Calculated properties

With PBEsol ΔSCF on HSE06 geometries, we obtain for the mean line of the regular O atoms inside the amorphous SiO2 in a stack of amorphous SiO2 capped with amorphous HfO2 (remark: one small model of the interface; includes this model's interface dipole) an O 1s CLS vs. mean BE inside a-HfO2 of 1.71 eV.
With LAK, we obtain for Nb3Se4 (P63/m) (r2SCAN structure) a G/A (ballistic) across (0001) of 0.292 ×10¹⁵ S/m², a G/A (ballistic) across (10-10) of 0.0480 ×10¹⁵ S/m², a G/A (ballistic) across (11-20) of 0.0476 ×10¹⁵ S/m² and a G/A (ballistic) across (10-11) of 0.271 ×10¹⁵ S/m².
Calculations on the transition state for O diffusion into Rh(111) (the most weakly bound atom of an adsorbed layer of 10.6 O atoms/nm² (6 per cell), with the others left on the surface, between its most stable site up to 2.15 Å deep and that 2.15 to 4.3 Å deep) with rev-vdW-DF2 yield a height h of O above the top atoms of the bare surface of -1.98 Å, an O–Rh nearest-neighbour distance of 1.83 Å, a distance d_O–O to the nearest neighbouring O of the overlayer of 3.84 Å and a partial charge on O from Bader analysis of -0.80 e.
Calculations on bis(ethylcyclopentadienyl)ruthenium adsorbed on a full inhibitor layer of 1,2,4-triazole (bound by triazole → C2H3N3*; 3.8 per nm²) on pristine Ru(0001) (surface cell area 1.57 nm²) with transition-state theory on rev-vdW-DF2//r²SCAN+rVV10 (remark: not checked against measurements; with estimated vibrations) yield an Arrhenius parameter Ea of molecular desorption at 250 °C of 0.59 eV, a log10[k_des,mol (s⁻¹)] at 150 °C of 11.2 and a log10[k_des,mol (s⁻¹)] at 250 °C of 12.5.
Calculations on gaseous GeI3 (name: triiodogermyl radical) with ωB97X-D3(BJ) yield a center–ligand internuclear distance R(Ge–I) of 2.490 Å and an I–Ge–I angle of 109 deg.
Calculations on the H3PO4-aided reaction of Si(NH2)2(OH)-N(SiH3)2 (SiN cluster model) with liquid water to break the Si-N bond (with 3 extra explicit water molecules and 1 M etchant, via an associative route) with ωB97M-V/SMD//B3LYP-D4 (remark: this method missed its lab check) yield a Gibbs energy change ΔG for forming the prereaction complex from the separated reactants at 25 °C of 4.5 kJ mol⁻¹, a Gibbs energy of activation Δ‡G for TS1 measured from the isolated reactants (formation of the Si-O bond, 25 °C) of 4.5 kJ mol⁻¹, a ΔG(INT1, adduct) at 25 °C relative to separated reactants of -27.2 kJ mol⁻¹, a G(TS2) − G(separated reactants) for H transfer at 25 °C of -5.0 kJ mol⁻¹, a ΔG(separated reactants → adduct Int2) at 25 °C of -51.3 kJ mol⁻¹ and a ΔG(TS3, Si–O formation) vs. separated reactants at 25 °C of -33.7 kJ mol⁻¹.
Calculations on interstitial oxygen in amorphous indium zinc oxide (In:Zn = 1:3) (at a site where it rests at charge 0 as a peroxide ion, with O bonded to Zn at 2.07 Å, In at 2.28 Å, In at 2.41 Å, and O bonded to Zn at 2.05 Å, Zn at 2.10 Å, In at 2.22 Å, Fermi level at the conduction band minimum, against ½O2) with HSE06 (relaxed in HSE06) (remark: a learned potential made the glass; not checked against measurements, and a related check on crystals missed; one site in one model; includes a lasting rearrangement of the glass) yield an energy of formation for charge state 0 of 0.80 eV.
With HISS, we obtain for Ga on In's site with added H near the interface of amorphous Al2O3 on bixbyite In2O3(001) (3.7 Å into the bixbyite In2O3 from interface 1) (remark: one site in one model; not checked against measurements) a passivation energy (negative if exothermic) referenced to molecular H2, for EF at mid-gap in bixbyite In2O3 of -1.69 eV.
With DD-PBE0 on HSE06 geometries, we obtain for an oxygen divacancy in hexagonal La2O3 (charge -2, spin 1, on the O site with 6 La at a mean 2.73 Å and the O site with 4 La at a mean 2.39 Å, about Cs symmetry, nucleus: La with 7 O at 2.35 to 2.80 Å, 5.36 Å from the atom with the most spin, mean of 2 alike) (remark: hardly checked against measurements for such a metal; the orbital term is left out, and may be large; the isotropic part lacks core polarization) a ¹³⁹La Fermi contact hyperfine coupling of -7.62 MHz and a lanthanum-139 axial hyperfine parameter b (with A∥ = a + 2b) of 0.75 MHz.
Calculations on the reaction CH3CCH* → CH3C* + CH* on Al/Ni-terminated NiAl(110) with harmonic transition-state theory on r²SCAN+rVV10//rev-vdW-DF2 (remark: the same calculation in rev-vdW-DF2 missed its lab check on barriers) yield a log10 of the forward rate coefficient in s⁻¹ at 200 °C of -4.3, a log10 of the forward rate coefficient in s⁻¹ at 300 °C of -1.3, a log10 of the forward rate coefficient in s⁻¹ at 400 °C of 0.9, a log10 of the backward rate constant in site⁻¹ s⁻¹ at 300 °C and unit coverages of 4.2 and a log10 of the reaction probability per incident gas molecule at 300 °C of 0.0.
Calculations on a 4-layer stack of H-MoTe2 in AbA BaB AbA BaB stacking (stacking notation starts at the bottom, capitals mark anions) with r²SCAN+rVV10 (remark: not checked against measurements) yield a wavefunction weight on layer 1 from the bottom at the conduction band edge Ec of 14 %, a wavefunction weight on layer 2 from the bottom at the conduction band edge Ec of 36 %, a wavefunction weight on layer 3 from the bottom at the conduction band edge Ec of 36 % and a wavefunction weight on layer 4 from the bottom at the conduction band edge Ec of 14 %.
Calculations on the gas-phase dissociation Ga(EtCp)Me2 → Ga(EtCp)Me + CH3 with ωB97M-V//ωB97X-D3(BJ) (remark: not checked against measurements) yield a bond cleavage energy at 0 K of 3.13 eV.